Calculated properties

According to BEEF-vdW, on RPBE's structures, the fcc Au(111) surface has a COOH adsorption energy (BEEF-vdW) of 0.09 eV, a ΔΔE_ads(COOH − HCOO) calculated with BEEF-vdW of 0.20 eV and a HCOO adsorption energy (BEEF-vdW) of -0.11 eV.

At the BEEF-vdW, on RPBE's structures level, the (010) surface of Au2As3 (space group C2/m) (slab: large) shows a COOH adsorption energy (BEEF-vdW) of -0.44 eV, a HCOO adsorption energy (BEEF-vdW) of -0.54 eV and a ΔΔE_ads(COOH − HCOO) calculated with BEEF-vdW of 0.11 eV.

At the BEEF-vdW, on RPBE's structures level, the Ag$_3$Ga$_2$Te$_5$(100) surface (space group Imm2) (slab: large) shows a COOH adsorption energy (BEEF-vdW) of -0.17 eV, a HCOO adsorption energy (BEEF-vdW) of -0.03 eV and a ΔΔE_ads(COOH − HCOO) calculated with BEEF-vdW of -0.14 eV.

At the BEEF-vdW, on RPBE's structures level, the NiAg$_6$Au$_{17}$(0001) surface (space group P$\bar{6}$2m) (slab: large) shows a COOH adsorption energy (BEEF-vdW) of -0.36 eV, a HCOO adsorption energy (BEEF-vdW) of -0.65 eV and a ΔΔE_ads(COOH − HCOO) calculated with BEEF-vdW of 0.29 eV.